DFT results

## SnZrSrBaO6 [F-43m]
hybrid DFT (HSE06) results
remark: doubtful: it includes the strain energy of another functional's geometry
ΔH_mix relative to Ba2ZrSnO6 (Fm-3m) and Sr2ZrSnO6 (Fm-3m): 3.894 meV atom⁻¹